| crystal | space group | functional | absorption of a small sphere in water (400 to 700 nm) [μm²/μm³] | absorption of a small sphere in water (700 to 1350 nm) [μm²/μm³] |
|---|---|---|---|---|
| Zr4AsN2S | No. 187 | DFT-r2SCAN | 17 | 4.8 |
| LaAg2Al5 | No. 71 | DFT-r2SCAN | 10 | 4.0 |
| Y5Cu2Te | No. 140 | DFT-r2SCAN | 24 | 6.6 |
| La4As2N2Se | No. 12 | r²SCAN+rVV10 | 5.6 | 1.4 |
| VMo5B4 | P4/m | DFT-r2SCAN | 12 | 3.9 |
| Ca2RuPtN | No. 123 | DFT-r2SCAN | 37 | 3.9 |
| NiSbAs | No. 31 | DFT-r2SCAN | 9.6 | 3.7 |
| SrPtP2 | No. 10 | DFT-r2SCAN | 11 | 2.3 |